DFT results

tetragonal Ca$_{3}$ClI$_{2}$P [P4/mmm]; PBEsol; formation energy per atom -1.69 eV atom⁻¹
tetragonal AuCu$_{2}$GeTe$_{4}$ [I$\bar{4}$2m], S-for-Te substitution, site fraction 1/16; PBEsol; D(E) averaged from about 0.4 eV below to about 0.4 eV above E$_{F}$ 0.410 states/eV per atom
Hf4ZrSe8Te2, sheet; LDA; IP 5.33 eV
monoclinic AsCuF$_{5}$ [C2/c]; HLE16 (remark: not the ground state); magnetic moment 0.00 μB/atom
orthorhombic Cd$_{5}$Se$_{5}$TeZn [Pmm2], neutral Se vacancy defect (site 4 of 5), 24-atom cell, chemical potentials of the pure elements; LDA; E$_{f}$ 2.56 eV
(100) tetragonal NSc$_{3}$Si surface [P4/mbm], thickness t = 12.1 Å; PBEsol; calculated bandgap 0.00 eV
monoclinic S$_{8}$SnTi$_{2}$Zr [P2/m], Ga-for-Sn substitution, site fraction 1/4; rVV10; substitution energy E$_{sub}$ 0.08 eV
orthorhombic N$_{7}$Sc$_{6}$Y [Immm], neutral Sc vacancy defect (site 1 of 3), 28-atom cell, chemical potentials of the pure elements; HSE06 (remark: doubtful: it includes the strain energy of another functional's geometry); E$_{f}$ 11.68 eV
Hf2CrN3 [Immm]; PBEsol+DMFT; max. long-lived d moment (PM state) 2.128 μB; largest equal-time local magnetic moment of any d shell 2.617 μB
monoclinic ordered WS$_{1.5}$Te$_{0.5}$ [C2/m], two-dimensional (2D) nanosheet, 4L; r2SCAN+D3(BJ); electron affinity 3.51 eV
monoclinic SbSe$_{3}$Sn$_{2}$Te [C2]; r2SCAN; mass density 5.717 g/cc; mean nearest-neighbour (NN) spacing 2.814 Å; unit-cell parameter a 14.09 Å; unit-cell parameter b 8.327 Å; c-axis length 9.935 Å; β (conventional cell) 133.8 degrees
MnP-type platinum silicide, Sn-for-Pt substitution, site fraction 1/16; PBEsol; substitution energy E$_{sub}$ 4.02 eV
orthorhombic AlInPSb [Pmc2$_{1}$], Sn-for-Sb substitution, site fraction 1/8; PBEsol (remark: doubtful); substitution energy E$_{sub}$ 0.62 eV
cubic AgCu$_{4}$Sn [F$\bar{4}$3m], Sb-for-Sn substitution, site fraction 1/4; vdW-DF-C09 (remark: doubtful: it includes the strain energy of another functional's geometry); substitution energy E$_{sub}$ 0.33 eV
WMo2VSe8 [Pmm2]; rVV10; D(E) averaged from about 0.4 eV below to about 0.4 eV above E$_{F}$ 0.382 states/eV per atom
BaIn$_{3}$Mg, (100) surface slab, thickness ≈ 7 Å, Ga substituted for the outermost In; r2SCAN; D(E) averaged from about 0.2 eV below to about 0.2 eV above E$_{F}$ 0.584 states/eV per atom